DFT results

At the PET-OMat-S (machine-learned potential) level, Sn₂GePb (space group No. 6) shows a formation energy of 0.1 eV per atom.
According to PET-MAD-S 1.6+D3(BJ) (machine-learned potential), ZnGeN₂ (space group No. 160) has a formation energy of -0.2 eV per atom.
According to MACE-MPA-0 (machine-learned potential), GeMgSeTe (space group No. 187) (remark: doubtful: it includes the strain energy of another functional's geometry) has a formation energy of -0.5 eV per atom.
According to PET-OMAD-S (machine-learned potential), CdHgSe₂ (space group No. 160) has a formation energy of -0.4 eV per atom.
According to r²SCAN, HfTi₂N₃ (space group No. 139) (remark: doubtful: it includes the strain energy of another functional's geometry) has a formation energy of -2.0 eV per atom.
At the r²SCAN level, RbKLa₂S₄ (space group No. 12) (remark: doubtful: it includes the strain energy of another functional's geometry) shows a formation energy of -2.2 eV per atom.
According to MACE-MPA-0 (machine-learned potential), Ru3NiCuAl3 (space group Amm2) has a formation energy of -0.4 eV per atom.
According to GGA-PBEsol, TaRu₂Co (space group No. 123) has a formation energy of -0.2 eV per atom.
At the GGA-PBEsol level, VFe₇B₄ (space group No. 35) shows a formation energy of -0.4 eV per atom.
At the PBE+D3 level, CuAlO2 (space group R-3m) (remark: doubtful: it includes the strain energy of another functional's geometry) shows a formation energy of -1.8 eV per atom.
At the GGA-PBE level, BaSrZr₂O₆ (space group No. 123) (remark: doubtful: it includes the strain energy of another functional's geometry) shows a formation energy of -3.3 eV per atom.
According to GGA-PBE, TaNb3N4 (space group Pmm2) (remark: doubtful: it includes the strain energy of another functional's geometry) has a formation energy of -1.2 eV per atom.